Calculations on the point defect P_O (site 5 of 7) in Mo₂Zn₃O₉ (#11) (1 of 36 replaced) with HSE06 yield a lattice constant a of 7.852 Å, a lattice constant b of 7.144 Å, a lattice constant c of 8.514 Å, a mean distance from the doped site to its 2 nearest neighbours of 2.317 Å and a change in volume per atom of 1.165 %.
With PBEsol, we obtain for the point defect Ni_Fe in Al₂CoFe (#141) (12.5% Ni substitution) a lattice constant a of 5.661 Å, a lattice constant c of 11.33 Å, a mean distance from the doped site to its 8 nearest neighbours of 2.474 Å and a change in volume per atom of -0.077 %.
With r2SCAN, we obtain for FeLa₂LiO₆ (#148) (remark: not the ground state) a lattice constant a of 5.446 Å and a lattice constant c of 13.09 Å.
Calculations on InPd₁₄Sb (#123) with r2SCAN yield a lattice constant a of 5.661 Å and a lattice constant c of 7.722 Å.